{"compound": "Sc2HfRh9", "space_group": "P4/mmm", "system": "Lu substitutional on Sc, 1 in every 8 substituted", "method": "MACE-MPA-0 (machine-learned potential)", "substitutional energy [eV]": 0.1}
{"compound": "In3Sb2", "space_group": "P-3m1", "method": "MGGAC", "density of states within about 0.2 eV of the Fermi energy [states/eV per atom]": 0.340}
{"compound": "Ag2ZnAlTe4", "space_group": "I-4", "method": "r2SCAN", "density of states within about 0.4 eV of the Fermi energy [states/eV per atom]": 0.517}
{"compound": "AgCu5", "space_group": "Cmmm", "system": "(010) surface, 16.4 Å slab", "method": "HSE06", "work function Φ [eV]": 4.3}